Simulation summary

Q: What does DFT (r2SCAN) give for Zr$_{5}$AgIn$_{3}$ (P6$_{3}$/mcm)?
A: The shear modulus is 56 GPa and the Young's modulus is 141 GPa.

Task: estimate the DFT (r2SCAN) result for Zr12Sn2RuTaO32 (I-42m).
Answer: largest atomic moment 3.01 μB, magnetisation 0.00 T and lead of parallel spins over the best other order -2 meV per magnetic atom

Task: estimate the r2SCAN+rVV10 result for Sr$_{4}$Bi$_{3}$F$_{17}$ (R$\bar{3}$).
Answer: density 6.42 g/cm³, energy above competing phases -18 meV/atom and cohesive energy 4.77 eV/atom

Task: estimate the hybrid DFT (HSE06) result for Cs$_{2}$Hg$_{2}$I$_{4}$Br$_{2}$·H$_{2}$O (Pc).
Answer: calculated band gap 2.9 eV

Q: What does DFT (r2SCAN) give for the (110) surface of NiGa2O4 (Imma)?
A: The surface energy is 1.6 J/m2.

Task: estimate the DFT (r2SCAN) result for BiInHf$_{2}$O$_{8}$(120) (P2) (on: anion).
Answer: adsorption energy of H on an anion -2.16 eV

Q: What does DFT (r2SCAN) give for Sc$_{2}$As (P4/nmm)?
A: The shear modulus is 62 GPa and the Young's modulus is 152 GPa.

Task: estimate the DFT (r2SCAN) result for FeCo$_{2}$Ni$_{2}$Zn (P4/mmm).
Answer: largest atomic moment 2.94 μB, magnetisation 0.00 T, size of the spin polarisation at Fermi level 0.00 % and lead of parallel spins over the best other order -5 meV per magnetic atom

Q: What does DFT (r2SCAN) give for the (100) surface of TlAgZn14S16 (Cm) (remark: may be polar)?
A: The surface energy is 0.5 J/m2.

Task: estimate the hybrid DFT (HSE06) result for AgTaO$_{3}$ (silver tantalate) (R$\bar{3}$).
Answer: calculated least direct gap 3.95 eV, calculated band gap with spin-orbit coupling 3.85 eV, density 8.09 g/cm³ and energy above competing phases 7 meV/atom
As measured, AgTaO3 (perovskite type) has a density of 9.244 g/cm³ (X-ray cell volume).

Q: What does DFT (r2SCAN) give for BaRuIn3 (Pm-3m)?
A: The largest atomic moment is 0.26 μB, the magnetisation is 0.04 T, the size of the spin polarisation at Fermi level is 20 % and the lead of parallel spins over the best other order is 6 meV per magnetic atom.

Task: estimate the HSEsol result for InHfF$_{5}$ (Cmcm).
Answer: magnetic moment 0.0 μB/atom

Q: What does r2SCAN+rVV10 give for Sr$_{2}$Bi$_{2}$O$_{5}$ (Pnma)?
A: The formation energy is -2.2 eV/atom.

Task: estimate the hybrid DFT (HSE06) result for Li$_{48}$TcO$_{22}$N (Pm).
Answer: calculated band gap 2.7 eV

Task: estimate the hybrid DFT (HSE06) result for Sc$_{2}$Mo$_{3}$O$_{12}$ (scandium molybdate) (Ia$\bar{3}$d).
Answer: calculated band gap 5.0 eV

Task: estimate the DFT (r2SCAN) result for GeIr$_{2}$O$_{6}$ (P4$_{2}$/mnm).
Answer: shear modulus 122 GPa and Young's modulus 321 GPa